## amorphous HfO2 with 6.7 OH/nm², tetrakis(dimethylamido)hafnium adsorbed on a full inhibitor layer of octylphosphonic acid (bound by OctPO3H2 + OH* → PC8H17O3* + H* + H2O; 5.0 per nm²), supercell area 1.19 nm², p_gas = 10 Pa
transition-state theory on HSE06-D3(BJ)//r2SCAN+rVV10 results
remark: not checked against measurements; one patch of a glass that a learned potential made; the reference layer relaxed to a lower form; with estimated vibrations
log10 of the equilibrium fractional coverage by the intact molecule at 250 °C, ignoring reactions: -10.3

## Mo (110), bare, reaction C2H5S* → C2H5* + S* at a full inhibitor layer of diethyl disulfide (bound by Et2S2 → 2 C2H5S*; 2.6 per nm²), in-plane cell area 1.54 nm²
transition-state theory on rev-vdW-DF2//r2SCAN+rVV10 results
remark: r2SCAN+rVV10 missed its lab check on layers' densities and losses; with estimated vibrations
forward activation energy from the Arrhenius equation at 250 °C: 0.40 eV
log10 of the first-order rate constant of the forward reaction in s⁻¹ at 250 °C: 9.4
log10 of the forward turnover frequency in s⁻¹ at 250 °C, neglecting the reverse reaction: 9.4

## Cu (100), bare, reaction Hf(NMe2)4 → C8H23HfN4* + H* (by C-H scission; Hf(NMe2)4 = tetrakis(dimethylamido)hafnium) at a full inhibitor layer of butanethiol (bound by BuSH → C4H9S* + ½ H2; 5.9 per nm²), supercell area 1.01 nm², p_gas = 10 Pa
transition-state theory on optB88-vdW//r2SCAN+rVV10 results
remark: not checked against measurements; a surface atom is drawn up, over an unknown barrier; from a constrained structure, not a true saddle; with estimated vibrations
log k (base 10, k in s⁻¹) for the surface reaction from the adsorbed state at 250 °C: -27.8

## TiN (100), bare, reaction [C3H7Cl2Si]* + MoCl5 → Cl* + [C3H7Cl2Si]MoCl4* at a full inhibitor layer of trichloro(propyl)silane (bound by Si(nPr)Cl3 → SiC3H7Cl2* + Cl*; 1.7 per nm²), supercell area 1.78 nm², p_gas = 10 Pa
transition-state theory on r2SCAN+rVV10 results
remark: not checked against measurements; from a constrained structure, not a true saddle; in the adsorbed product the ligand only bridges to the surface; no saddle was found; the product can fall back, so it assumes a further step that takes 1 s; with estimated vibrations
log10 of the site-normalised net rate (s⁻¹) at 250 °C, parallel reactions not considered: -3.7
log10 of the site-normalised net rate (s⁻¹) at 400 °C, parallel reactions not considered: -2.9
log10 of the site-normalised net rate (s⁻¹) at 550 °C, parallel reactions not considered: -2.4

## methylated amorphous SiO2 (a model of SiOCH), with 2.8 Si-CH3 and 1.4 OH per nm², carrying the product of O-H* + Mo(C6H6)2 → O-Mo(C6H6)(C6H6·H)*, H2 adsorbed, 1.45 nm² cell
transition-state theory on HSE06-D3(BJ)//r2SCAN+rVV10 results
remark: not checked against measurements; one patch of a glass that a learned potential made; the slab may have a lower form
log10 k_des (k_des in s⁻¹) for desorption of the intact molecule at 150 °C: 12.6
log10 k_des (k_des in s⁻¹) for desorption of the intact molecule at 250 °C: 12.6
log10 k_des (k_des in s⁻¹) for desorption of the intact molecule at 350 °C: 12.6
log10 k_des (k_des in s⁻¹) for desorption of the intact molecule at 450 °C: 12.6

## W (110), bare, dimethylbis(methylcyclopentadienyl)hafnium adsorbed on a full inhibitor layer of acetylacetone (enol) (bound by Hacac → C5H7O2* + ½ H2; 2.7 per nm²), in-plane cell area 1.48 nm²
transition-state theory on optB88-vdW//r2SCAN+rVV10 results
remark: not checked against measurements; with estimated vibrations
activation energy of non-dissociative desorption at 250 °C (Arrhenius): 0.73 eV
log10 k_des (k_des in s⁻¹) for desorption of the intact molecule at 150 °C: 9.6
log10 k_des (k_des in s⁻¹) for desorption of the intact molecule at 250 °C: 11.3
log10 k_des (k_des in s⁻¹) for desorption of the intact molecule at 350 °C: 12.4

## β-Si3N4(0001) with 6.0 OH and 6.0 NH per nm², carrying the product of O-H* + Ru(dmpd)2 → O-Ru(dmpd)* + Hdmpd, reaction Ru(dmpd)* + H2 → RuH* + Hdmpd, supercell area 1.50 nm², p_gas = 10 Pa
transition-state theory on ωB97M-V//r2SCAN+rVV10 results
remark: not checked against measurements; a spin crossing wasn't calculated; the precursor's own reaction is doubtful; the saddle may be that of another motion; the slab has a lower form
Arrhenius activation energy for reaction from the adsorbed state (250 °C): 0.38 eV
log k (base 10, k in s⁻¹) for the surface reaction from the adsorbed state at 250 °C: 10.2
decadic logarithm of the reverse reaction rate constant, k in s⁻¹, at 250 °C: 12.3
log10 of the forward turnover frequency in s⁻¹ at 250 °C, neglecting the reverse reaction: 1.3

## Ru (0001), bare, reaction C4H11O3Si* + H2O → Si(nBu)(OH)3 + OH* at a full inhibitor layer of butyltrihydroxysilane (bound by Si(nBu)(OH)3 → SiC4H11O3* + ½ H2; 5.1 per nm²), supercell area 1.57 nm², p_gas = 10 Pa
transition-state theory on r2SCAN+rVV10 results
remark: this method missed its lab check on layers' densities and losses; a lower path may exist; an upper limit
log10 of the fraction of impinging molecules that react at 250 °C: -8.7

## w-CoO(0001) with a bridging OH density of 5.7 × 10¹⁴ cm⁻² (Co native oxide model), reaction O-H* + Mo(cht)(CO)3 → O-Mo(CO)3(cht·H)* (Mo(cht)(CO)3 = tricarbonyl(cycloheptatriene)molybdenum), in-plane cell area 1.40 nm²
optB88-vdW//r2SCAN+rVV10 results
remark: r2SCAN+rVV10 missed its lab check on barriers; includes a rearrangement of the surface; the adsorbed molecule has a nearly broken bond; this method nearly closes the oxide's gap
activation energy from the adsorbed state: 1.29 eV